Simulation summary

r2SCAN predicts that SrTh(CN2)3 (space group R3) has a volume of 18.9 Å³/atom.

r2SCAN+rVV10 gives NaCePdSe₃ (space group P2₁/m) a field gradient Vzz (Na) of 0.34 ×10²¹ V/m², a field gradient's asymmetry (Na) of 0.24, a quadrupole coupling size (Na) of 0.845 MHz and a highest NQR line (Na) of 0.426 MHz.

r2SCAN+rVV10 predicts that Ba₂CuUS₅ (space group Cmc2₁) has an electrons per atom (filled shells, Ba 5p) of 6.0, a band centre from the valence band top (filled shells, Ba 5p) of -12.64 eV, an electrons per atom (filled shells, Cu 3d) of 9.7, a band centre from the valence band top (filled shells, Cu 3d) of -2.01 eV, an electrons per atom (filled shells, U 6d) of 2.7 and an electrons per atom (filled shells, U 5f) of 2.8.

r2SCAN gives MgMnRh2 (space group P4/mmm) a quadrupole coupling size (Mn) of 2.62 MHz, a highest NQR line (Mn) of 0.734 MHz, a field gradient Vzz (Rh) of 1.45 ×10²¹ V/m² and a field gradient's asymmetry (Rh) of 0.77.

r2SCAN predicts that LaMg₂GaGe (space group I4mm) has a field gradient Vzz (La) of 5.43 ×10²¹ V/m², a field gradient's asymmetry (La) of 0.00, a quadrupole coupling size (La) of 27.1 MHz, a highest NQR line (La) of 5.80 MHz, a field gradient Vzz (Mg) of -0.62 ×10²¹ V/m² and a field gradient's asymmetry (Mg) of 0.63.

r2SCAN predicts that Zr₅ZnBi₃ (space group P6₃/mcm) has a colour CIELAB (L*) of 76, a colour CIELAB (a*) of 2, a colour CIELAB (b*) of 5 and a colour CIELAB (C*) of 6.

r2SCAN+rVV10 gives Cs₂Hg₃Sn₂S₈ (space group P1̄) an electron density of states mass of 0.34 m_e, an effective density of conduction states at 300 K of 5.1e+18 per cm³, a distance to the next conduction band of 0.60 eV, a hole mass of 1.6 m_e, a hole density of states mass of 2.3 m_e and an effective density of valence states at 300 K of 8.8e+19 per cm³.

r2SCAN predicts that ordered Mg₀.₅Zn₂.₅Zr₂ (space group P4/mmm) has a reflectance (450 nm) of 56 %, a reflectance (550 nm) of 55 %, a reflectance (633 nm) of 56 % and a reflectance (650 nm) of 56 %.